TASK on r²SCAN+rVV10 geometries run on shorted metal-ferroelectric-metal structure of Pca2_1 Hf0.5Zr0.5O2(001) with O-terminated RuO2(100) as top and bottom electrodes, 8 cation planes thick, ordered alloy, rutile RuO2 strained to fit the film, abrupt single-domain model, polarization counted from cubic fluorite, with 1/2 H added for each outermost cation at its top interface, polarized toward the top interface (remark: not checked against measurements; an electrode reconstructed; sensitive to spin; sensitive to spin in the reference capacitor; the reference film became distorted at an interface) finished: Φ_n(top interface) − Φ_n(stoichiometric top interface) = 0.09 eV
TASK on r²SCAN+rVV10 geometries run on TiN/Al0.67Sc0.33N/TiN stack in short circuit ((0001)-oriented wurtzite film, Ti-terminated (111) electrodes), 8 cation planes thick, ordered alloy with zigzag chains of the rarer cation, rock-salt TiN strained to fit the film, single domain, with Si in place of all the outermost cations at its top interface, polarized toward the top interface (remark: not checked against measurements; the electrode is strained by up to 5.6%) finished: Φ_n(top interface) − Φ_n(stoichiometric top interface) = 0.23 eV
TASK on r²SCAN+rVV10 geometries run on WZ Al0.67Sc0.33N(0001) between (0001)-oriented ruthenium plates with no voltage across them, 8 cation planes thick, ordered alloy with zigzag chains of the rarer cation, hcp Ru strained to fit the film, abrupt single-domain model, with 1/3 N removed for each outermost cation at its top interface, polarized toward the top interface (remark: not checked against measurements) finished: Φ_n(top interface) − Φ_n(stoichiometric top interface) = -1.00 eV
TASK on r²SCAN+rVV10 geometries run on shorted metal-ferroelectric-metal structure of Pca2_1 Hf0.5Zr0.5O2(001) with Ti-terminated TiN(111) as top and bottom electrodes, 8 cation planes thick, ordered alloy, rock-salt TiN strained to fit the film, abrupt single-domain model, polarization counted from cubic fluorite, with 1/2 O removed for each outermost cation at its top interface, polarized toward the top interface (remark: not checked against measurements; the film became distorted at an interface; the reference film became distorted at an interface) finished: Φ_n(top interface) − Φ_n(stoichiometric top interface) = 0.12 eV
r²SCAN+rVV10 run on a shorted capacitor of wurtzite AlN (0001) between Pt(111) electrodes, 8 cation planes thick, fcc Pt strained to fit the film, single domain, with 1/3 F added for each outermost cation at its top interface, polarized toward the top interface (remark: not checked against measurements; an electrode reconstructed; an electrode reconstructed in the reference capacitor) finished: Φ_n(top interface) − Φ_n(stoichiometric top interface) = -0.62 eV
PBEsol on r²SCAN+rVV10 geometries run on ferroelectric Pca2_1 Hf0.5Zr0.5O2(111) film sandwiched between Ru(0001) electrodes under short-circuit conditions, 6 cation planes thick, ordered alloy, hcp Ru strained to fit the film, abrupt single-domain model, polarization counted from cubic fluorite, with Hf in place of all the outermost cations at its top interface, polarized toward the top interface (remark: not checked against measurements) finished: Φ_n(top interface) − Φ_n(stoichiometric top interface) = -0.10 eV
PBEsol on r²SCAN+rVV10 geometries run on a shorted capacitor of polar (Pca21) Hf0.5Zr0.5O2 (001) between W(110) electrodes, 8 cation planes thick, ordered alloy, bcc W strained to fit the film, abrupt single-domain model, polarization counted from cubic fluorite, with La in place of all the outermost cations and 1/2 O removed for each outermost cation at its top interface, polarized away from the top interface (remark: not checked against measurements) finished: Φ_n(top interface) − Φ_n(stoichiometric top interface) = 0.69 eV
LDA on r²SCAN+rVV10 geometries run on a shorted capacitor of polar (Pca21) ZrO2 (001) between W(110) electrodes, 8 cation planes thick, bcc W strained to fit the film, abrupt single-domain model, polarization counted from cubic fluorite, with 1/2 O removed and 1/2 N added for each outermost cation at its top interface, polarized away from the top interface (remark: not checked against measurements) finished: Φ_n(top interface) − Φ_n(stoichiometric top interface) = -0.10 eV
PBEsol on r²SCAN+rVV10 geometries run on shorted metal-ferroelectric-metal structure of Pca2_1 HfO2(001) with Ti-terminated TiN(111) as top and bottom electrodes, 8 cation planes thick, rock-salt TiN strained to fit the film, abrupt single-domain model, polarization counted from cubic fluorite, with 1/2 F added for each outermost cation at its top interface, polarized away from the top interface (remark: not checked against measurements) finished: Φ_n(top interface) − Φ_n(stoichiometric top interface) = 0.16 eV
r²SCAN+rVV10 run on ferroelectric Pca2_1 ZrO2(111) film sandwiched between Ru(0001) electrodes under short-circuit conditions, 6 cation planes thick, hcp Ru strained to fit the film, abrupt single-domain model, polarization counted from cubic fluorite, with 1/2 N added for each outermost cation at its top interface, polarized toward the top interface (remark: not checked against measurements) finished: Φ_n(top interface) − Φ_n(stoichiometric top interface) = 0.18 eV
TASK on r²SCAN+rVV10 geometries run on polar orthorhombic Hf0.5Zr0.5O2(111) thin film (space group Pca2_1) with iridium (111) top and bottom electrodes shorted together, 6 cation planes thick, ordered alloy, fcc Ir strained to fit the film, abrupt single-domain model, polarization counted from cubic fluorite, with 1/2 O removed and 1/2 F added for each outermost cation at its top interface, polarized away from the top interface (remark: not checked against measurements) finished: Φ_n(top interface) − Φ_n(stoichiometric top interface) = -0.36 eV
r²SCAN+rVV10 run on a shorted capacitor of polar (Pca21) ZrO2 (001) between Mo(110) electrodes, 8 cation planes thick, bcc Mo strained to fit the film, abrupt single-domain model, polarization counted from cubic fluorite, with 1 O added for each outermost cation at its top interface, polarized away from the top interface (remark: not checked against measurements) finished: Φ_n(top interface) − Φ_n(stoichiometric top interface) = 0.28 eV